DFT results

Q: What does AMSET without the carriers' screening of phonons (r2SCAN's bands fitted to HSE06's, with spin-orbit coupling) give for AgZnGaSe3 (space group C2221) (temperature: 900, bands: hse06, carriers: electrons, doping: 19)?
A: The POP share of the total electron scattering rate at 900 K (pure crystal) is 94 %, the polar optical phonon scattering rate of electrons in the pure crystal at 900 K is 91.7 per ps and the AMSET thermopower at n = 10¹⁹ cm⁻³ and T = 900 K is -191 μV/K.